{"compound": "CdMg3S4", "space_group": "P-43m, #215", "method": "TM", "calculated band gap [eV]": 2.9}
{"compound": "Sc4InGa2N7", "space_group": "I4mm", "system": "O substituting for N (site 5 of 7), 14.3% O", "method": "DFT-r2SCAN", "lattice constant a [Å]": 3.176, "lattice constant c [Å]": 31.37, "mean distance from the doped site to its 6 nearest neighbours [Å]": 2.324, "change in volume per atom [%]": 1.193}